DFT results

| Compound | Case | Functional | Remark | Result |
|---|---|---|---|---|
| amorphous In-Ga oxide (In:Ga = 1:1) | O atom (bonded to 2 In and 1 Ga at 1.90 to 2.12 Å), defect-free, quenched sample 6 | LAK on r²SCAN geometries | such values missed their lab check; a learned potential made the glass | ¹⁷O quadrupole coupling constant (C_Q) 4.38 MHz |
| non-crystalline Ga-Zn oxide of metal composition Ga:Zn = 5:1 | O atom (bonded to 2 Ga and 1 Zn; 3.42 Å from the defect) at an O vacancy (charge 0; the missing O was bonded to 2 Ga and 1 Zn; nearest metals Ga at 1.3 Å, Zn at 1.8 Å, Ga at 2.4 Å, Ga at 2.9 Å and Zn at 3.5 Å) | LAK on r²SCAN geometries | such values missed their lab check; a learned potential made the glass | ¹⁷O quadrupole coupling constant (C_Q) 4.95 MHz |
| Ga<sub>2</sub>O<sub>3</sub> in the amorphous state | O atom (bonded to 4 Ga at 1.87 to 2.22 Å), pristine, quenched model 8 | r²SCAN with semicore states | such values missed their lab check; a learned potential made the glass | ¹⁷O quadrupole coupling constant (C_Q) 4.16 MHz |
| non-crystalline In-Zn oxide of metal composition In:Zn = 2:1 | O atom (bonded to 3 In and 1 Zn; 3.38 Å from the defect) at interstitial H (charge -1; as a hydroxyl; nearest metals Zn at 2.5 Å, Zn at 2.6 Å, Zn at 2.6 Å, In at 2.7 Å and In at 2.8 Å) | HSE06 on r²SCAN geometries | such values missed their lab check; a learned potential made the glass; it may ionize in a larger cell; metals trap two of the electrons, and in HSE06 such forms are almost never as stable as charge +1; the sign means little, as η is near 1 | ¹⁷O quadrupole coupling constant (C_Q) 1.94 MHz |
| a-InGaZnO (In:Ga:Zn = 1:1:4) | O atom (bonded to 1 In, 1 Ga and 1 Zn at 1.82 to 2.10 Å), pristine, quenched model 6 | r²SCAN with semicore states | such values missed their lab check; a learned potential made the glass | ¹⁷O quadrupole coupling constant (C_Q) 5.64 MHz |
| a-InGaZnO (In:Ga:Zn = 2:3:1) | O atom (bonded to 1 In and 2 Ga; 2.33 Å from the defect) at an O vacancy with one H 2.9 Å away (charge -1; as H on metal; the missing O was bonded to 1 In and 2 Ga; the metals nearest to the vacant site are Ga at 1.4 Å, Ga at 1.6 Å, In at 2.2 Å, Ga at 2.8 Å and Ga at 3.5 Å) | r2SCAN | such values missed their lab check; a learned potential made the glass; metals trap two of the electrons, and in HSE06 such forms are almost never as stable as charge +1 | ¹⁷O quadrupole coupling constant (C_Q) 6.00 MHz; EFG tensor asymmetry 0.41 |
| a-InGaZnO<sub>4</sub> (cooling rate 3 K/ps) | O atom (bonded to 2 In and 1 Ga at 1.81 to 2.17 Å), pristine, quenched model 6 | r²SCAN with semicore states | such values missed their lab check; a learned potential made the glass | ¹⁷O quadrupole coupling constant (C_Q) 4.02 MHz |
| In<sub>2</sub>O<sub>3</sub> in the amorphous state | O atom (of a hydroxyl; neighbours In at 2.11 Å (which has 5 O), In at 2.25 Å (4 O), In at 2.46 Å (5 O); H at 1.027 Å; 1.03 Å from the defect) at interstitial H (charge -1; as a hydroxyl; nearest metals In at 2.5 Å, In at 2.7 Å, In at 2.8 Å, In at 2.9 Å and In at 2.9 Å) | HSE06 on r²SCAN geometries | such values missed their lab check; a learned potential made the glass; it may ionize in a larger cell; metals trap two of the electrons, and in HSE06 such forms are almost never as stable as charge +1; includes a lasting rearrangement of the glass; the sign means little, as η is near 1 | ¹⁷O quadrupole coupling constant (C_Q) -3.21 MHz; EFG tensor asymmetry 0.89 |
| a-InGaZnO (In:Ga:Zn = 10:1:1) | O atom (bonded to 3 In and 1 Zn; to 4 In without the defect; 3.85 Å from the defect) at an O vacancy holding two H (charge +2; as one H on metal and a hydroxyl; the missing O was bonded to 3 In and 1 Ga; nearest metals Ga at 1.8 Å, In at 2.2 Å, In at 2.5 Å, In at 2.8 Å and In at 3.6 Å) | HSE06 on r²SCAN geometries | such values missed their lab check; a learned potential made the glass; includes a lasting rearrangement of the glass | ¹⁷O quadrupole coupling constant (C_Q) -2.29 MHz |
| a-InGaZnO (In:Ga:Zn = 1:3:2) | O atom (bonded to 2 Ga and 1 Zn at 1.82 to 1.99 Å), pristine, quenched model 6 | LAK on r²SCAN geometries | such values missed their lab check; a learned potential made the glass | ¹⁷O quadrupole coupling constant (C_Q) -4.31 MHz |
| a-InGaZnO (In:Ga:Zn = 3:1:2) | O atom (bonded to 4 In; 2.70 Å from the defect) at interstitial H (charge +1; as a hydroxyl; nearest metals Ga at 2.3 Å, In at 2.7 Å, In at 2.7 Å, In at 2.9 Å and In at 2.9 Å) | r2SCAN | such values missed their lab check; a learned potential made the glass; includes a lasting rearrangement of the glass | ¹⁷O quadrupole coupling constant (C_Q) 4.44 MHz; EFG tensor asymmetry 0.41 |
| amorphous In-Ga-Zn oxide (In:Ga:Zn = 1:1:2) | O atom (bonded to 1 In, 1 Ga and 1 Zn; to 2 In, 1 Ga and 1 Zn without the defect; 2.58 Å from the defect) at an O vacancy (charge +2; the missing O was bonded to 1 Ga and 3 Zn; nearest metals Zn at 2.1 Å, Zn at 2.3 Å, Ga at 2.9 Å, Zn at 2.9 Å and Zn at 3.4 Å) | LAK on r²SCAN geometries | such values missed their lab check; a learned potential made the glass | ¹⁷O quadrupole coupling constant (C_Q) 3.29 MHz |
| non-crystalline In-Ga oxide of metal composition In:Ga = 1:2 | O atom (bonded to 2 In and 1 Ga; 2.34 Å from the defect) at an O vacancy (charge +2; the missing O was bonded to 2 In and 1 Ga; nearest metals In at 2.1 Å, Ga at 2.2 Å, In at 2.5 Å, In at 2.9 Å and In at 3.1 Å) | HSE06 on r²SCAN geometries | such values missed their lab check; a learned potential made the glass; includes a lasting rearrangement of the glass | ¹⁷O quadrupole coupling constant (C_Q) 5.92 MHz |
| a-InGaZnO (In:Ga:Zn = 3:1:1) | O atom (bonded to 3 In and 1 Ga; 2.87 Å from the defect) at an O vacancy (charge +2; the missing O was bonded to 3 In; nearest metals In at 2.2 Å, In at 2.5 Å, In at 3.1 Å, Ga at 3.5 Å and In at 3.5 Å) | r2SCAN | such values missed their lab check; a learned potential made the glass | ¹⁷O quadrupole coupling constant (C_Q) -3.16 MHz; EFG tensor asymmetry 0.11 |
| non-crystalline In-Zn oxide of metal composition In:Zn = 1:2 | O atom (bonded to 2 In and 1 Zn at 2.03 to 2.13 Å), pristine, quenched model 6 | LAK on r²SCAN geometries | such values missed their lab check; a learned potential made the glass | ¹⁷O quadrupole coupling constant (C_Q) -3.67 MHz |
| amorphous In-Ga-Zn oxide (In:Ga:Zn = 5:1:6) | O atom (bonded to 2 In and 2 Zn; 3.45 Å from the defect) at an O vacancy with one H 2.0 Å away (charge -1; as H on metal; the missing O was bonded to 1 In, 1 Ga and 1 Zn; the metals nearest to the vacant site are Zn at 1.6 Å, Ga at 1.7 Å, In at 2.3 Å, Zn at 3.4 Å and In at 3.4 Å) | LAK on r²SCAN geometries | such values missed their lab check; a learned potential made the glass; it may ionize in a larger cell; metals trap two of the electrons, and in HSE06 such forms are almost never as stable as charge +1 | ¹⁷O quadrupole coupling constant (C_Q) 2.32 MHz |
| amorphous Ga-Zn oxide (Ga:Zn = 1:2) | O atom (bonded to 2 Ga and 1 Zn at 1.85 to 2.01 Å), defect-free, quenched sample 4 | LAK on r²SCAN geometries | such values missed their lab check; a learned potential made the glass | ¹⁷O quadrupole coupling constant (C_Q) 3.93 MHz |
| non-crystalline In-Ga oxide of metal composition In:Ga = 2:1 | O atom (bonded to 2 In and 1 Ga; 1.64 Å from the defect) at interstitial H (charge +1; as a hydroxyl; nearest metals Ga at 2.3 Å, In at 2.4 Å, Ga at 2.6 Å, In at 3.0 Å and In at 3.4 Å) | r2SCAN | such values missed their lab check; a learned potential made the glass; the sign means little, as η is near 1 | ¹⁷O quadrupole coupling constant (C_Q) 2.40 MHz; EFG tensor asymmetry 0.98 |
| a-InGaZnO (In:Ga:Zn = 2:1:3) | O atom (bonded to 1 Ga and 2 Zn; 2.83 Å from the defect) at an O vacancy holding two H (charge +2; as one H on metal and a hydroxyl; the missing O was bonded to 1 Ga and 3 Zn; nearest metals Zn at 1.9 Å, Zn at 2.0 Å, Zn at 2.3 Å, Ga at 3.1 Å and Zn at 3.4 Å) | LAK on r²SCAN geometries | such values missed their lab check; a learned potential made the glass | ¹⁷O quadrupole coupling constant (C_Q) 3.68 MHz |
| a-InGaZnO (In:Ga:Zn = 3:2:1) | O atom (bonded to 1 In and 3 Ga; to 3 Ga without the defect; 2.56 Å from the defect) at interstitial H (charge +1; as a hydroxyl; nearest metals Ga at 2.4 Å, Ga at 2.6 Å, Ga at 2.6 Å, In at 2.6 Å and In at 2.9 Å) | r2SCAN | such values missed their lab check; a learned potential made the glass | ¹⁷O quadrupole coupling constant (C_Q) 3.95 MHz; EFG tensor asymmetry 0.85 |
| non-crystalline Ga-Zn oxide of metal composition Ga:Zn = 2:1 | O atom (bonded to 1 Ga and 2 Zn; 3.71 Å from the defect) at interstitial H (charge +1; as a hydroxyl; nearest metals Ga at 2.3 Å, Zn at 2.5 Å, Zn at 2.5 Å, Ga at 2.9 Å and Ga at 3.1 Å) | LAK on r²SCAN geometries | such values missed their lab check; a learned potential made the glass | ¹⁷O quadrupole coupling constant (C_Q) 4.14 MHz |
| amorphous In-Ga oxide (In:Ga = 1:5) | O atom (bonded to 1 In and 2 Ga; 2.86 Å from the defect) at an O vacancy holding two H (charge 0; as two H on metals; the missing O was bonded to 1 In and 2 Ga; nearest metals Ga at 1.6 Å, Ga at 2.1 Å, In at 2.4 Å, Ga at 3.2 Å and Ga at 3.6 Å) | r2SCAN | such values missed their lab check; a learned potential made the glass | ¹⁷O quadrupole coupling constant (C_Q) 5.22 MHz; EFG tensor asymmetry 0.43 |
| non-crystalline Ga-Zn oxide of metal composition Ga:Zn = 1:1 | O atom (bonded to 3 Ga; 3.25 Å from the defect) at an O vacancy holding one H (charge -1; as H on metal; the missing O was bonded to 2 Ga and 1 Zn; nearest metals Ga at 1.9 Å, Zn at 2.1 Å, Ga at 2.6 Å, Zn at 3.0 Å and Zn at 3.1 Å) | LAK on r²SCAN geometries | such values missed their lab check; a learned potential made the glass; metals trap two of the electrons | ¹⁷O quadrupole coupling constant (C_Q) 4.54 MHz |
| a-InGaZnO (In:Ga:Zn = 1:2:1) | O atom (bonded to 1 Ga and 3 Zn; 2.47 Å from the defect) at interstitial H (charge -1; as H on metal; nearest metals Zn at 1.7 Å, Ga at 1.9 Å, Zn at 2.4 Å, Ga at 2.5 Å and In at 3.4 Å) | LAK on r²SCAN geometries | such values missed their lab check; a learned potential made the glass; usually not the lowest form at this charge; the sign means little, as η is near 1 | ¹⁷O quadrupole coupling constant (C_Q) -1.67 MHz |